First-principles data

Ti3Pt2NiSi3 [P3m1], +1% uniaxial strain along [11-20] by DFT-PBEsol -> hole eff. mass (directional harmonic avg.) 1.690 mₑ, E_strain 0.959 meV atom⁻¹, uniaxial tensile stress (negative in compression) 2.093 GPa
NiIrMo [P21/m], -0.5% biaxial strain in the (001) plane by DFT (LDA) -> N(E) within ~0.2 eV of EF 0.754 states/eV per atom
Zr3NbGa2C2 [P-3m1], P-3m1 order with 17% unlike pairs by MACE-MPA-0 (machine-learned potential) -> Hill-averaged shear modulus GH 74.20 GPa, Hill Young's modulus EH 186.1 GPa, frequency of the highest optical mode at Γ in the computed cell 458.7 1/cm, energy relative to the ordered P3m1 structure 0.082 meV atom⁻¹, Poisson's ratio (Hill) 0.254, polycrystalline longitudinal sound velocity 5.793 km s⁻¹
MnCdSi [P4/nmm] by DFT-PBEsol -> net spin moment 0.00 μ_B/atom
C16H12N2O8PtS4 [P-1], at 6 GPa by HSE06+D3(BJ) (remark: doubtful: the cell isn't fully relaxed) -> calculated minimum direct band gap 2.067 eV, hole eff. mass (directional harmonic avg.) 5.852 mₑ
Pd3Mg [I4/mmm] by DFT-r2SCAN -> atomic volume 15.3 Å^3/atom
K3AlP2 [C2/c] by DFT-r2SCAN -> CBM effective mass 0.35 mₑ
SrCu2O2 [I41/amd], +1.5% biaxial strain in the (110) plane, other dimensions held by DFT-PBEsol (remark: doubtful) -> mean in-plane stress σ∥ (positive = tensile) 3.417 GPa
Nb2Ni7 [C2/m] by PET-OMat-S (machine-learned potential) -> atomic volume 12.2 Å^3/atom
C4HN5 [P21/c], at 6 GPa by DD-r2SCANH -> calculated minimum direct band gap 6.067 eV
NpCuPO [P4/nmm], +2.4% uniaxial strain along [001] by DFT-r2SCAN -> net spin moment 0.76 μ_B/atom
Ni6Pt2Co [C2/m] by MS-B86bl (remark: doubtful: it includes the strain energy of another functional's geometry) -> ΔHf -0.08 eV per atom
K2NaBi [P63/mmc] by DFT (LDA) -> K0 17 GPa
Cd3Mg5S4Se4 [P3m1] by DFT-PBEsol -> hole eff. mass (directional harmonic avg.) 0.422 mₑ
C7H6N4O [P-1] by DD-RSH-CAM -> calculated minimum direct band gap 5.026 eV
CrPt5 [Pm] by DFT-HSE06 -> atomic volume 15.2 Å^3/atom